We ran DFT-r2SCAN on the Al–vacancy complex (Al_Ga–Va_Ga) in hexagonal GaN (charge -1, C1 symmetry, local vibrational mode: the 2nd highest of 5, in a phonon gap) and found that its squared amplitude of the normalised mass-weighted eigenvector on one N atom at a distance of 1.81 Å from the defect Al is 0.40, its KE(defect Al)/KE(mode) is 0.23, its mode kinetic energy fraction on the larger contributor of 2 nearby Ga atoms is 0.08, its normalised kinetic energy distribution (KED) weight of the Ga atom contributing less to the mode out of 2 nearby is 0.08, its kinetic energy fraction of the mode localized on a N atom near the defect is 0.05 and its vibration angle of the defect's Al atom with respect to the c-axis is 83 degrees. When NH2 on unterminated 4H-SiC(11-20) (undissociated, 0.93 molecules/nm²) is calculated with ωB97M-V//r2SCAN+rVV10 (remark: the same calculation in r2SCAN+rVV10 missed its lab check), the E_slab+ads − E_slab − E_ads,free is -3.37 eV. We ran ωB97M-V//r2SCAN+rVV10 on the reaction Co* + Cl* + Hdmae(g) → Co(dmae)* + HCl(g) (dmae = 2-dimethylaminoethoxide) at a top Co atom (originally bonded to 5 Cl) on CoCl2(10-14) slab (lateral cell area of 1.49 nm²) (remark: not checked against measurements) and found that its reaction energy of the ligand's uptake is -0.69 eV. We ran ωB97X-D3(BJ) on an intermediate formed when NbBr5 undergoes gas-phase ligand exchange with BCl3 to yield NbBr4Cl and BBrCl2 (2S+1 = 1, both reactant-side and product-side bonds present) and found that its Nb–Br distance (bond broken in the reaction) is 2.67 angstrom, its Mayer bond order of the Nb–Br bond broken in the reaction is 0.67, its B–Cl distance (bond broken in the reaction) is 1.92 angstrom, its Mayer bond order of the B–Cl bond broken in the reaction is 0.82, its d(Nb–Cl) for the bond formed by the reaction is 2.59 angstrom and its Nb–Cl Mayer BO (bond made in the reaction) is 0.59. We ran ωB97M-V with measured sublimation enthalpies on the reaction MoCp2Cl2(g) + 10/3 O3(g) → Mo(s) + Cl2(g) + 10 CO(g) + 5 H2(g) (remark: this method missed its lab check) and found that its heat of reaction at 298 K (ΔH) is -17.48 eV. When substitutional Nb at the Co site 0.1 Å below the Co/Si-terminated CoSi(100) surface is calculated with r2SCAN+rVV10 on rescaled rev-vdW-DF2 geometries (remark: the same calculation in rev-vdW-DF2 missed its lab check on pure metals; the slab may have a lower magnetic state), the E_seg (vs. equivalent site 4.3 Å deep, negative when this site is preferred) is -1.93 eV. We ran r2SCAN molecular dynamics on the recoil ejection of H2O from the surface of OH-bearing amorphous InGaZnO4 in reconstructed form, with HCl added at 5.2 per nm² (non-covalently held H2O, kicked as one body along the outward normal with 1.122 eV, O depth 1.08 Å from the topmost atom, 1.16 nm² cell, 0 K, one trajectory) (remark: may be off, as the trajectory didn't conserve energy well; a learned potential made the glass) and found that its H2O displacement along the outward normal at t = 16.3 fs is 0.54 angstrom, its H2O displacement along the outward normal at t = 34.3 fs is 1.03 angstrom, its H2O displacement along the outward normal at t = 55.3 fs is 1.52 angstrom, its H2O displacement along the outward normal at t = 79.3 fs is 2.01 angstrom, its H2O displacement along the outward normal at t = 106.3 fs is 2.52 angstrom and its H2O displacement along the outward normal at t = 134.8 fs is 3.01 angstrom. When the band of the bend of OH bonded to Si (the highest in wavenumber of 3 such; one mode per cell) at the reacting site before the step Zr-O-H* + HfCl4 → Zr-O-HfCl3* + HCl (earlier: ZrCl4 binds at O-H and loses Cl as HCl, then H2O replaces the grafted group's Cl with OH, releasing HCl (three times)) on α-cristobalite SiO2(101) surface with 4.9 single silanol groups per nm² (lateral cell size 1.6 nm²) is calculated with DFT-PBEsol (remark: such values missed their lab check in r2SCAN+rVV10), the harmonic wavenumber is 1107 cm-1.